DFT results

| crystal | system | theory | expectation value of S² (0.9 Å apart) | expectation value of S² (1 Å apart) | expectation value of S² (1.1 Å apart) | expectation value of S² (1.2 Å apart) | expectation value of S² (1.3 Å apart) | expectation value of S² (1.4 Å apart) |
|---|---|---|---|---|---|---|---|---|
| neutral Xe atom interacting with a neutral W atom in vacuum | lowest-lying state found, unrestricted orbitals | scalar-relativistic r2SCAN | 2.01 | 2.01 | 2.02 | 2.02 | 2.01 | 0.00 |